First-principles data

With DFT-r2SCAN, we obtain for Ti3AuGa2 [P4/mmm, tetragonal] a DOS at E_F with SOC of 0.71 per eV per atom. Calculations on Ba2Sr3Al5Sn [P-6m2, hexagonal] with DFT-r2SCAN yield a DOS at E_F with SOC of 0.36 per eV per atom. With DFT-r2SCAN, we obtain for TiTa2W [P4/mmm, tetragonal] a DOS at E_F with SOC of 0.99 per eV per atom and a spin-orbit-corrected cohesive energy E_coh of 6.83 eV atom⁻¹. Calculations on Y3MnTe [P21/m, monoclinic] with r2SCAN+rVV10 yield a DOS at E_F with SOC of 0.73 per eV per atom.